Within r²SCAN+rVV10, PtSc6I10 (#2) is found to have a cell volume per atom of 33 Å³/atom. Y3RhC4 (#71) was studied in r²SCAN, where its cell volume per atom equals 14 Å³/atom. Within r²SCAN+rVV10, C30H34O2 (#2) is found to have a cell volume per atom of 8 Å³/atom. FeAm2SbO7 (#74) was studied in r²SCAN+U, where its cell volume per atom equals 13 Å³/atom. Within r²SCAN, VCr (#227) is found to have a cell volume per atom of 12 Å³/atom. Within r²SCAN, BaRhIn2 (#63) is found to have a cell volume per atom of 26 Å³/atom. Li2WSiN4 (#82) was studied in r²SCAN, where its cell volume per atom equals 11 Å³/atom. Within r²SCAN, Cu3TiTe2S2 (#35) is found to have a cell volume per atom of 23 Å³/atom.